α-cristobalite SiO2 (101) with a trimethylsiloxy grafting density of 2.4 nm⁻² and a surface OH density of 2.4 nm⁻², W atom (in a molecule with no bond to the surface; bonded to 4 N) of intact adsorbed W(NtBu)2(NMe2)2, coverage 0.61 per nm²; PBEsol ΔSCF on r2SCAN+rVV10 geometries (remark: not checked against measurements; one of several forms of this termination; less sure for a transition metal in a compound); core-level W 4f7/2 binding-energy shift (relative to W bonded to 4 N in gaseous W(NtBu)2(NMe2)2): -0.68 eV